Calculated properties

With DFT (LDA), we obtain for a parallel bilayer of CdI2-type PbBr2 in AbC BcA stacking (sites lettered from the bottom, anions in capitals) (remark: not checked against measurements) a vacuum-aligned VBM (upper-side vacuum) of -6.905 eV and a conduction-band minimum (CBM) measured from the upper-surface vacuum level of -4.468 eV.
Calculations on a bilayer of GaSe-type Ga2SeTe (Se-Ga-Ga-Te from the bottom) on SnSe2 in AbC AccA stacking (sites lettered from the bottom, anions in capitals, strained to a common lattice) with rev-vdW-DF2 with spin-orbit coupling (remark: not checked against measurements; rough, as the gap is nearly or fully closed) yield a valence-band maximum (VBM) at Γ vs. vacuum above the slab of -4.806 eV, a projected weight of the highest-energy valence band state on layer 1 from the bottom of 0.00 %, a projected weight of the highest-energy valence band state on layer 2 from the bottom of 100 %, a CB edge position (M point) vs. top vacuum level of -4.842 eV, a layer 1 contribution to the CBM (layers counted from the bottom) of 94 % and a layer 2 contribution to the CBM (layers counted from the bottom) of 6 %.
Calculations on a 6-layer stack of WSe2 in AbA BcB AbA BcB CaC BcB stacking (sites lettered from the bottom, anions in capitals) with DFT (LDA) (remark: not checked against measurements) yield a vacuum-aligned VBM (upper-side vacuum) of -5.046 eV and a conduction-band minimum (CBM) measured from the upper-surface vacuum level of -4.111 eV.
Calculations on a Janus MoSSe homobilayer with atomic sequence Se-Mo-S-S-Mo-Se and stacking sequence AbA BcB from bottom to top (under a vertical pressure of 2 GPa, sites lettered from the bottom, anions in capitals) with HSE06 on r2SCAN+rVV10 geometries (remark: not checked against measurements) yield a valence-band maximum (VBM) at Γ vs. vacuum above the slab of -4.944 eV, a projected weight of the highest-energy valence band state on layer 1 from the bottom of 47 %, a projected weight of the highest-energy valence band state on layer 2 from the bottom of 53 %, a conduction band minimum at K relative to the top vacuum level of -3.749 eV, a layer 1 contribution to the CBM (layers counted from the bottom) of 100 % and a layer 2 contribution to the CBM (layers counted from the bottom) of 0.00 %.
With r2SCAN+rVV10, we obtain for a parallel bilayer of CdI2-type ZnBr2 in AbC BcA stacking (sites lettered from the bottom, anions in capitals) (remark: not checked against measurements) a valence band edge position EV relative to E_vac above the slab (at 0.24 of the path from Γ to M) of -7.322 eV, a projected weight of the highest-energy valence band state on layer 1 from the bottom of 50 %, a projected weight of the highest-energy valence band state on layer 2 from the bottom of 50 %, a CB edge position (M point) vs. top vacuum level of -3.478 eV, a layer 1 contribution to the CBM (layers counted from the bottom) of 50 % and a layer 2 contribution to the CBM (layers counted from the bottom) of 50 %.
With rev-vdW-DF2 with spin-orbit coupling, we obtain for the MgCl₂ (top)/PtS₂ (bottom) bilayer with antiparallel alignment and AbC BaC stacking (sites lettered from the bottom, anions in capitals, strained to a common lattice) (remark: not checked against measurements) a valence-band maximum (VBM) energy referenced to the upper vacuum level, at a fraction 0.30 of the path from Γ to K of -6.315 eV, a projected weight of the highest-energy valence band state on layer 1 from the bottom of 97 %, a projected weight of the highest-energy valence band state on layer 2 from the bottom of 3 %, an EC − E_vac (vacuum above, CBM at k = Γ + 0.46(M − Γ)) of -4.660 eV, a layer 1 contribution to the CBM (layers counted from the bottom) of 99 % and a layer 2 contribution to the CBM (layers counted from the bottom) of 1 %.
With rev-vdW-DF2, we obtain for an antiparallel bilayer of H-WTe2 on HfS2 in AbC AcA stacking (sites lettered from the bottom, anions in capitals, strained to a common lattice) (remark: not checked against measurements; rough, as the gap is nearly or fully closed) a vacuum-aligned VBM (upper-side vacuum) of -4.961 eV and a conduction-band minimum (CBM) measured from the upper-surface vacuum level of -4.977 eV.
Calculations on a ZrS₂ monolayer on a polar CuBiP₂S₆ monolayer (√3×√3 on 1×1 cells, rotated by 30°, the polar layer strained to fit, the polar layer's dipole towards ZrS2, which lies on its side with the Cu) with r2SCAN+rVV10 (remark: not checked against measurements) yield a valence band maximum relative to the vacuum above (at 0.47 of the way from Γ to M in the supercell's folded zone) of -6.137 eV, a projected weight of the highest-energy valence band state on layer 1 from the bottom of 99 %, a projected weight of the highest-energy valence band state on layer 2 from the bottom of 1 %, an E_CBM relative to the upper vacuum level, at M in the supercell's folded zone of -5.296 eV, a layer 1 contribution to the CBM (layers counted from the bottom) of 2 % and a layer 2 contribution to the CBM (layers counted from the bottom) of 98 %.
With rev-vdW-DF2, we obtain for a PtSSe (Se-Pt-S from the bottom) on HfS₂ bilayer with the HfS₂ layer on AbC and the PtSSe layer on BcA sites (sites lettered from the bottom, anions in capitals, strained to a common lattice) (remark: not checked against measurements) a vacuum-aligned VBM (upper-side vacuum) of -6.558 eV and a conduction-band minimum (CBM) measured from the upper-surface vacuum level of -6.012 eV.
With DFT (LDA), we obtain for an NbOI2-type monolayer of NbOF2 (relaxed from a polar start) (remark: not checked against measurements; rough, as the gap is nearly or fully closed; it has no polar well; another form is lower than the polar one) a vacuum-aligned VBM (upper-side vacuum) of -6.245 eV and a conduction-band minimum (CBM) measured from the upper-surface vacuum level of -6.150 eV.
With r2SCAN+rVV10, we obtain for NbOI₂-type monolayer NbOI₂ (at -2% strain along the halogen-bridged axis with the other axis held, relaxed from a polar start) (remark: not checked against measurements) a valence band maximum relative to the vacuum above (at X) of -5.566 eV and a conduction band minimum at Y relative to the top vacuum level of -4.396 eV.
Calculations on 6-layer MoS₂ with AbA CaC AbA CaC AbA BcB stacking (sites lettered from the bottom, anions in capitals) with r2SCAN+rVV10 (remark: not checked against measurements) yield a valence-band maximum (VBM) at Γ vs. vacuum above the slab of -5.578 eV, a projected weight of the highest-energy valence band state on layer 1 from the bottom of 2 %, a projected weight of the highest-energy valence band state on layer 2 from the bottom of 13 %, a projected weight of the highest-energy valence band state on layer 3 from the bottom of 27 %, a projected weight of the highest-energy valence band state on layer 4 from the bottom of 28 % and a projected weight of the highest-energy valence band state on layer 5 from the bottom of 23 %.
Calculations on a 6-layer stack of BN in Ab Ca Ab Bc Ca Ab stacking (sites lettered from the bottom, anions in capitals) with r2SCAN+rVV10 (remark: not checked against measurements) yield a valence-band maximum (VBM) energy referenced to the upper vacuum level, at a fraction 0.95 of the path from Γ to K of -5.645 eV, a projected weight of the highest-energy valence band state on layer 1 from the bottom of 14 %, a projected weight of the highest-energy valence band state on layer 2 from the bottom of 79 %, a projected weight of the highest-energy valence band state on layer 3 from the bottom of 7 %, a projected weight of the highest-energy valence band state on layer 4 from the bottom of 0.00 % and a projected weight of the highest-energy valence band state on layer 5 from the bottom of 0.00 %.
Calculations on a bilayer of HfSSe (S-Hf-Se from the bottom) on HfSSe (Se-Hf-S from the bottom) in AcB AcB stacking (sites lettered from the bottom, anions in capitals) with HSE06 on r2SCAN+rVV10 geometries (remark: not checked against measurements) yield a valence-band maximum (VBM) at Γ vs. vacuum above the slab of -6.355 eV, a projected weight of the highest-energy valence band state on layer 1 from the bottom of 50 %, a projected weight of the highest-energy valence band state on layer 2 from the bottom of 50 %, a CB edge position (M point) vs. top vacuum level of -4.878 eV, a layer 1 contribution to the CBM (layers counted from the bottom) of 50 % and a layer 2 contribution to the CBM (layers counted from the bottom) of 50 %.
Calculations on a bilayer of α-In2Se3-type Al2Te3 (fourfold side down) in AbBcA CbBaC stacking (sites lettered from the bottom, anions in capitals) with HSE06 on r2SCAN+rVV10 geometries (remark: not checked against measurements; rough, as the gap is nearly or fully closed) yield a valence band edge position EV relative to E_vac above the slab (at 0.26 of the path from Γ to M) of -6.032 eV, a projected weight of the highest-energy valence band state on layer 1 from the bottom of 0.00 %, a projected weight of the highest-energy valence band state on layer 2 from the bottom of 100 %, a CB edge position (M point) vs. top vacuum level of -5.975 eV, a layer 1 contribution to the CBM (layers counted from the bottom) of 98 % and a layer 2 contribution to the CBM (layers counted from the bottom) of 2 %.
With DFT (LDA), we obtain for an antiparallel bilayer of H-WTe2 on GaS in AbbA CbC stacking (sites lettered from the bottom, anions in capitals, strained to a common lattice) (remark: not checked against measurements) a vacuum-aligned VBM (upper-side vacuum) of -5.000 eV and a conduction-band minimum (CBM) measured from the upper-surface vacuum level of -3.982 eV.
Calculations on ZrSSe/ZrS₂ heterobilayer (top/bottom) in AbC/BaC stacking, upper layer Se-Zr-S bottom to top (sites lettered from the bottom, anions in capitals, strained to a common lattice) with DFT (LDA) (remark: not checked against measurements) yield a vacuum-aligned VBM (upper-side vacuum) of -5.858 eV and a conduction-band minimum (CBM) measured from the upper-surface vacuum level of -5.578 eV.
With r2SCAN+rVV10, we obtain for the van der Waals bilayer of monolayer H-MoTe₂ on polar monolayer Ga₂Te₃ in the α-In₂Se₃ structure (2×2 on √3×√3 cells, rotated by 30°, the polar layer strained to fit, the polar layer's dipole towards H-MoTe2, which lies on its fourfold side) (remark: not checked against measurements) a valence band maximum relative to the vacuum above (at 0.47 of the way from Γ to K in the supercell's folded zone) of -4.529 eV, a projected weight of the highest-energy valence band state on layer 1 from the bottom of 100 %, a projected weight of the highest-energy valence band state on layer 2 from the bottom of 0.00 %, an E_CBM relative to the upper vacuum level, at M in the supercell's folded zone of -4.149 eV, a layer 1 contribution to the CBM (layers counted from the bottom) of 97 % and a layer 2 contribution to the CBM (layers counted from the bottom) of 3 %.
Calculations on ZrSSe/SnS₂ heterobilayer (top/bottom) in AbC/AcB stacking, upper layer S-Zr-Se bottom to top (sites lettered from the bottom, anions in capitals, strained to a common lattice) with DFT (LDA) (remark: not checked against measurements) yield a vacuum-aligned VBM (upper-side vacuum) of -5.891 eV and a conduction-band minimum (CBM) measured from the upper-surface vacuum level of -5.630 eV.
With HSE06 on r2SCAN+rVV10 geometries, we obtain for an α-In2Se3-type monolayer of Ga2SSe2 (S-Ga-Se-Ga-Se from the bottom) (the polar form is the one with its fourfold metal below, in the reversed form with its fourfold metal above, on the polar form's lattice) (remark: not checked against measurements) a valence band edge position EV relative to E_vac above the slab (at 0.22 of the path from Γ to M) of -5.312 eV and a vacuum-aligned CBM at the Gamma point (top-side vacuum reference) of -3.184 eV.
Calculations on a bilayer of H-WSeTe (Se-W-Te from the bottom) in AbA CbC stacking (sites lettered from the bottom, anions in capitals) with HSE06 on r2SCAN+rVV10 geometries (remark: not checked against measurements) yield a K-point valence band edge referenced to the upper vacuum level of -4.240 eV, a projected weight of the highest-energy valence band state on layer 1 from the bottom of 99 %, a projected weight of the highest-energy valence band state on layer 2 from the bottom of 1 %, a conduction band minimum at K relative to the top vacuum level of -3.106 eV, a layer 1 contribution to the CBM (layers counted from the bottom) of 0.00 % and a layer 2 contribution to the CBM (layers counted from the bottom) of 100 %.
Calculations on a 4-layer stack of GaS in AbbA BccB CbbC BccB stacking (sites lettered from the bottom, anions in capitals) with DFT (LDA) (remark: not checked against measurements) yield a vacuum-aligned VBM (upper-side vacuum) of -5.830 eV and a conduction-band minimum (CBM) measured from the upper-surface vacuum level of -4.217 eV.
With HSE06 on r2SCAN+rVV10 geometries, we obtain for single-layer CuInP₂Se₆ with the CuInP₂S₆ structure (at +1% biaxial strain, relaxed from a polar start, dipole pointing up) (remark: not checked against measurements) a K-point valence band edge referenced to the upper vacuum level of -6.115 eV and a vacuum-aligned CBM at the Gamma point (top-side vacuum reference) of -4.143 eV.
Calculations on a SnS-type SnGeSeTe monolayer in which Ge and Te sit on the upper side and Sn and Se on the lower side (relaxed from a polar start) with HSE06 on r2SCAN+rVV10 geometries (remark: not checked against measurements) yield an EV − E_vac(top) at 0.80 along Γ→X of -4.687 eV and a conduction band minimum relative to the vacuum above (at 0.11 of the way from Y to S) of -3.482 eV.